DFT results

Crystal & Space group & System & Theory & Remark & Result \\
\hline
4H-GeC & - & +2% biaxial strain in the (0001) plane, other dimensions held & r2SCAN & - & lowest optical phonon at the zone centre (negative if imaginary) 123.5 cm⁻¹ \\
NaCl-type HfC & - & - & RPBE & - & volume 12.8 Å³/atom \\
Sr$_{2}$TiN$_{2}$Br$_{2}$ & I4/mmm, #139 & at 5 GPa & PBEsol & - & computed band gap 0.18 eV \\
Hf$_{2}$AlC MAX phase & - & - & r2SCAN+rVV10 & doubtful: it includes the strain energy of another functional's geometry & energy of formation -0.82 eV/atom \\